DFT results

Calculations on Si on Ga's site in Ga4Sb3As in P-43m (in the growth that favours it most) with r2SCAN+rVV10 with HSE06 band edges yield an E_form at the VBM (q = +1) of 0.33 eV and an E_form at the VBM (q = 0) of 0.78 eV.
Calculations on S migration by the vacancy mechanism in La2O3 (hexagonal, on O's site, paired with a vacancy of O, charge 0) with RPA+ on r2SCAN's orbitals (remark: At the highest saddle the closed shell isn't the lowest electronic state; In r2SCAN a state with 2 unpaired electrons is lower at the lowest form or the saddle, and no path was calculated in it; r2SCAN's gap at that k-point is only 0.32 eV in one structure, and the RPA is unsure at small gaps; this method missed its lab check) yield an activation energy for migration in the (0 0 1) plane of 3.40 eV.
Calculations on the (111) surface of Ti6Ir7Al16 in Fm-3m (ending in 3 Al over Al) with r2SCAN yield an E_vac − EF of 4.49 eV.
With HSE06, we obtain for the yttrium–gallium complex (Y_Hf–Ga_Hf) in monoclinic ordered Hf₀.₅Zr₀.₅O₂ in Pc, no. 7 (ordered mixed crystal) (remark: the host may rearrange around Ga_Hf–Y_Hf(0)) a complex binding energy (isolated defects minus complex) for (Ga_Hf-Y_Hf) (q = 0) formed from Ga_Hf (q = 0) + Y_Hf (q = 0) of 0.60 eV.
With r2SCAN, we obtain for the (0001) surface of LaNi3 in R-3m (ending in Ni over La) an E_vac − EF of 3.20 eV.
Calculations on the (10-14) surface of Bi2Te3-type In2Te3 in R-3m (ending in Te over In, Te, Te and In) with r2SCAN+rVV10 yield an average surface stress (fxx + fyy)/2 (positive in tension) of 0.6 N/m.
Calculations on a lithium-on-indium antisite defect (Li_In) in monoclinic In₂Li₂Se₆Si in Cc, no. 9 (on the 4a site, fractional coordinates 0.34, 0.07, 0.01) with DD-RSH-CAM (remark: further charges may be stable) yield a (0/-2) CTL above the VBM of 1.35 eV and a (0/-2) CTL below the CBM of 1.65 eV.
Calculations on the (10-10) surface of Cs3Bi2Br9 in P-3m1 (ending in CsBr over 2 Br, from the bulk band edges) with HSE06 yield a conduction band minimum below the vacuum level of 3.11 eV.
Calculations on a fluorine-for-selenium substitution (F_Se) in tetragonal AgCu₂Se₄Ta in P4̄2m, no. 111 with r2SCAN+rVV10 with HSE06 band edges yield a number of unpaired electrons in the +1 charge state of 0.00, a number of unpaired electrons in the 0 charge state of 1 and a number of unpaired electrons in the -1 charge state of 0.00.
Calculations on monoclinic MoO₅SiSr(110) in C2/c, no. 15 (terminated by SiO over O, from the bulk band edges) with r2SCAN+U yield a conduction band minimum below the vacuum level of 5.54 eV.
Calculations on a nickel-for-lithium substitution (Ni_Li) in tetragonal AlLiTe₂ in I4̄2d, no. 122 with r2SCAN+rVV10 with HSE06 band edges (remark: further charges may be stable) yield a (+1/0) CTL above the VBM of 0.91 eV, a (+1/0) CTL below the CBM of 2.17 eV, a (0/-1) CTL above the VBM of 2.30 eV and a (0/-1) CTL below the CBM of 0.78 eV.
With r2SCAN, we obtain for a dilute B solute on P's site in MoP in P-6m2 a dissolution energy at saturation of 0.87 eV and a relaxation volume ΔV_rel of -6.2 Å³ per solute atom.
Calculations on a tellurium-on-aluminum antisite defect (Te_Al) in tetragonal Al₂Se₂Te in I4₁md, no. 109 with HSE06 yield a (+2/+1) CTL above the VBM of 0.02 eV, a (+2/+1) CTL below the CBM of 3.27 eV, a (+1/0) CTL above the VBM of 0.87 eV, a (+1/0) CTL below the CBM of 2.42 eV, a (0/-1) CTL above the VBM of 1.11 eV and a (0/-1) CTL below the CBM of 2.18 eV.
With r2SCAN, we obtain for Sn on Hf's site next to a vacancy of Hf in monoclinic HfO2 in P21/c (remark: the host may rearrange around Sn_Hf–v_Hf(-1); the host may rearrange around Sn_Hf–v_Hf(-2); Sn_Hf–v_Hf can rearrange into a lower defect) a (-1/-2) CTL above the VBM of 1.22 eV.
With r2SCAN+rVV10 with HSE06 band edges, we obtain for a phosphorus-on-antimony antisite defect (P_Sb) in monoclinic ordered CdSnSb₀.₅P₁.₅ in C2, no. 5 (in the growth regime where the defect forms most readily) (remark: Its formation energy is below zero at every Fermi level, so either the crystal takes up this defect in bulk, or a competing phase that would limit it isn't listed) a midgap formation energy of -0.12 eV.
Calculations on a random solid solution of Al₀.₂₅₄Cu₀.₇₄₆ in Fm3̄m, no. 225 with r2SCAN yield a mean nearest-neighbour Cu–Cu distance of 2.58 angstrom, an average Cu–Al nearest-neighbor distance of 2.57 angstrom and a mean nearest-neighbour Al–Al distance of 2.72 angstrom.